{"formula": "SrAu2In intermetallic", "sg": "P63/mmc", "xc": "DFT-r2SCAN", "bulk modulus [GPa]": 48}
{"formula": "orthorhombic iridium(VI) fluoride", "xc": "r2SCAN+rVV10", "mean Bader basin volume (Ir) [Å³]": 9.8, "mean Bader basin volume (F) [Å³]": 13.8}